Computed values

crystal	symmetry	case	functional	remark	substitution energy [eV]
Mg2Mo3O8	P63mc	Fe substituting for Mg (4-fold site), 1 in 4	r2SCAN+rVV10	doubtful: it includes the strain energy of another functional's geometry	3.30
ordered W0.5Mo0.5S0.5Te1.5	Cm	As substituting for Te (site 1 of 3), 1 of 12 replaced	HSE06 hybrid DFT	doubtful: it includes the strain energy of another functional's geometry	0.87
H-phase Ti2AlC	-	Mo substituting for Al, 1 of 8 replaced	DFT (PBEsol)	-	2.18
PtCu3	Pm-3m	Ca substituting for Pt, 1 of 8 replaced	MACE-MPA-0 (machine-learned potential)	-	1.09
CaRh2GaSi	P4/nmm	Cu substituting for Ga, 1 of 6 replaced	DFT (PBEsol)	doubtful: it relaxed to a cell whose proportions differ from the given one's by over 8%	1.10
wurtz-stannite Cu2HgSiS4	-	Te substituting for S (site 3 of 3), 1 of 16 replaced	HSE06 hybrid DFT	-	0.91
TiNiAg	I4mm	Al substituting for Ni, 1 of 9 replaced	HSE06 hybrid DFT	-	0.56
Ni2Au2In	C2/c	Ag substituting for Au (next to 2 Au, 2 In and 6 Ni), 1 in 12	r2SCAN meta-GGA	-	0.36
Hf5S4Se6	P-1	Cl substituting for S (site 2 of 2), 1 in 8	DFT-LDA	doubtful: it includes the strain energy of another functional's geometry	-0.38
ordered CaRh2In0.5Ga1.5	C222	Ba substituting for Ca, 1 of 6 replaced	r2SCAN meta-GGA	-	0.62
Ga4N2PAs	Pm	Mg substituting for Ga (site 1 of 4), 1 of 16 replaced	vdW-DF3-opt2	doubtful: it includes the strain energy of another functional's geometry	-0.05
Ca2SnO4	Pbam	Sc substituting for Sn, 1 in 4	HSE06 hybrid DFT	doubtful: it includes the strain energy of another functional's geometry	-2.12